DFT results

Compound & Case & Theory & Remark & log10 of the reverse rate constant in s⁻¹ at 250 °C \\
\hline
clean (0001) facet of Ru & reaction [C4H11O3Si]H* + Hf(NMe2)4 → [C4H11O3Si]Hf(NMe2)3* + HNMe2 (Hf(NMe2)4 = tetrakis(dimethylamido)hafnium) at a full inhibitor layer of butyltrihydroxysilane (bound by Si(nBu)(OH)3 → SiC4H11O3* + ½ H2; 5.1 per nm²), 1.57 nm² supercell, gas pressure 10 Pa & transition-state theory on r²SCAN+rVV10 & not checked against measurements; a product has no bond to the surface, and might desorb; an unconfirmed saddle; with estimated vibrations & 6.5 \\
pristine TiN(100) & reaction [C4H9S]* + LaCp3 → C5H5* + [C4H9S]La(C5H5)2 (LaCp3 = tris(cyclopentadienyl)lanthanum) at a full inhibitor layer of butanethiol (bound by BuSH → C4H9S* + ½ H2; 5.6 per nm²), less one molecule per cell,, 1.78 nm² supercell, gas pressure 10 Pa & transition-state theory on optB88-vdW//r²SCAN+rVV10 & not checked against measurements; from a constrained structure, not a true saddle; in the adsorbed product the ligand only bridges to the surface; other bonds change too; the reference layer relaxed to a lower form; the top may be a constrained point on the way into the layer; with estimated vibrations & 10.1 \\